Calculated properties

formula & space group & system & theory & remark & result \\
\hline
HfSi$_3$O$_8$ & No. 5 & Vac$_{\mathrm{Si}}$[0] (site 2 of 2), 24 atoms per supercell & PBEsol & - & average nearest-neighbor outward relaxation at the defect site -0.072 Å; greatest distance moved by any host atom 1.355 Å \\
CuO & P42/mmc & (101) surface, 10.2 Å film & PBE+D3 & - & theoretical VBM–CBM gap 0.0 eV \\
Sn$_4$As$_3$ & No. 166 & Vac$_{\mathrm{Sn}}$[0] (3-fold site), 28 atoms per supercell & PBE & - & density of states N(E) averaged over approximately E$_F$ ± 0.4 eV 0.394 states/eV per atom \\
Al2AsSb & P-4m2 & neutral As vacancy, 32-atom cell & PBEsol & doubtful & total magnetization of the cell 0.243 Bohr magnetons; largest local magnetic moment (spin contribution) 0.008 Bohr magnetons \\
TiCo$_2$Hg(110) & No. 225 & film 8.6 angstroms in thickness & r²SCAN & - & surface energy 1.7 J m⁻² \\
HfO$_2$ (hafnium dioxide) & - & (100) thin film, roughly 7 Å in thickness, outermost O sites occupied by Se & PBEsol & - & mean distance to the closest neighbouring atom 2.169 Å; z$_{max}$ − z$_{min}$ of the atomic positions 7.816 Å; nearest-neighbor distance between a substituted site and the rest of the film 2.649 Å \\
Ga$_2$CO(11$\bar{2}$0) & No. 156 & film 8.3 angstroms in thickness & PBEsol & - & theoretical VBM–CBM gap 0.0 eV \\
alpha-strontium disilicide(001) & - & film 8.1 angstroms in thickness & r²SCAN+D4 & - & E$_{vac}$ − E$_F$ 3.6 eV \\
LaAuAl$_3$(100) & No. 107 & film 8.7 angstroms in thickness & PBE & - & E$_{vac}$ − E$_F$ 4.0 eV \\
Ti$_3$Mo$_3$Al$_2$C$_4$ & No. 156 & - & LDA & doubtful: it includes the strain energy of another functional's geometry & enthalpy of formation -0.5 eV/atom \\
Cd$_2$ZnS$_3$(11$\bar{2}$0) & No. 156 & film 4.1 angstroms in thickness & PBEsol & - & ionization potential 6.1 eV \\
ordered In$_{0.5}$Ga$_{0.5}$S & No. 160 & freestanding sheet, layer count 1 & PBE+D3(BJ) & - & cleavage energy 0.3 J m⁻² \\
Ru (ruthenium metal) & - & (10$\bar{1}$0)-oriented surface, film 14.1 angstroms in thickness & RPBE & doubtful: it includes the strain energy of another functional's geometry & surface energy 2.9 J m⁻² \\
Ga$_5$AlAs$_4$Sb$_2$ & No. 1 & Ge$_{\mathrm{Ga}}$ (site 3 of 5), 1/10 substitution & r²SCAN & doubtful & substitutional energy 1.2 eV \\
HfTiN2 & P-3m1 & (10-10) surface, 5.3 Å film & PBE & - & DOS at the Fermi level 0.254 states/eV per atom \\
Zr$_2$NbN$_3$(10$\bar{1}$0) & No. 164 & film 5.5 angstroms in thickness & PBE & - & theoretical VBM–CBM gap 0.0 eV \\